DFT results

ordered Cs₀.₅K₀.₅FeCl₄ in C2/m by r²SCAN+U+rVV10 => K quadrupolar coupling constant C_Q (absolute value) 2.53 MHz, highest-frequency K NQR line 1.29 MHz, main component V_zz of the EFG tensor at Fe -1.65 ×10²¹ V/m², EFG asymmetry (Fe) 0.45
GdNbO4 in P2/c by r²SCAN => effective mass of electrons at an angle of 36° to the crystallographic a axis 1.6 m_e, electron effective mass at 36° from the normal to the ab plane 3.0 m_e, conduction-band effective mass along b 3.1 m_e